| crystal | space group | theory | shear modulus of elasticity [GPa] | elastic modulus [GPa] | Poisson ratio (ν) | theoretical density [g/cm³] | bulk modulus [GPa] | universal elastic anisotropy (A_U) |
|---|---|---|---|---|---|---|---|---|
| K3SiF7 | P4/mbm | r2SCAN meta-GGA | 18.2 | 46.7 | 0.28 | 2.88 | 35.4 | 1.7 |